Computed values

* HfSnS₃O (Cm), +1.2% [010] uniaxial strain: r2SCAN meta-GGA effective mass of electrons 0.42 m_e
* CuMnO₂ (P-1), biaxial ε∥ = +3%, (001) plane: DFT (PBEsol) (remark: doubtful: the k-points may have missed a band edge, or a crossing of bands) effective mass of electrons 0.94 m_e
* MgCdSn₂O₆ (R3), under 5 GPa pressure: DFT-LDA effective mass of electrons 0.22 m_e
* Cd₄SnSiO₈ (F-43m): DFT (PBE) effective mass of electrons 0.18 m_e
* GeHfO3 (Pm-3m), at 3 GPa: WC effective mass of electrons 0.27 m_e
* ordered Sn₀.₅Si₀.₅O₂ (I4₁md), biaxial ε∥ = -2.4%, (001) plane: r2SCAN+rVV10 effective mass of electrons 0.31 m_e
* Na₂CaH₂Cl₂ (P4/mmm): WC effective mass of electrons 0.61 m_e
* CdZn₆Se₃Te₄ (R3m), biaxial ε∥ = +3%, (0001) plane: DFT (PBEsol) (remark: doubtful: the gap is so narrow that the bands may be inverted) effective mass of electrons 0.07 m_e
* Rb₂FCl (Pma2), -0.5% [100] uniaxial strain: DFT (PBE) effective mass of electrons 0.49 m_e
* In5GaSe6, sheet, +1.5% biaxial strain in its plane: r2SCAN meta-GGA effective mass of electrons 0.19 m_e
* ZnInGaTe₄ (C2), biaxial ε∥ = +3%, (001) plane: r2SCAN meta-GGA effective mass of electrons 0.13 m_e
* LaScO₃ (P3m1), under 2 GPa pressure: rSCAN effective mass of electrons 0.99 m_e
* ordered Ge₀.₂Si₀.₈C (R3m): DFT (PBEsol) effective mass of electrons 0.30 m_e
* ordered Hf₀.₇₅Zr₀.₂₅O₂ (P-4m2), biaxial ε∥ = +0.75%, (100) plane: DFT (PBEsol) effective mass of electrons 0.96 m_e
* SrAl2HfO6 (Imm2): DFT-LDA effective mass of electrons 1.16 m_e
* Sc2AlIn3N6 (C2/m), +1.12% shear strain between [100] and [010]: DFT-LDA (remark: doubtful) effective mass of electrons 0.57 m_e